1. antiferrodistortive strontium titanate, hydrogen–aluminum complex (H_i–Al_Ti), charge 0, atom: Sr with 1 H at 2.40 Å and 12 O at 2.57 to 3.00 Å, 2.4 Å from the defect: HSE06 ΔSCF on r2SCAN geometries (remark: such values missed their lab check, which had only other elements) ΔBE(Sr 3d) vs. defect-free bulk -0.06 eV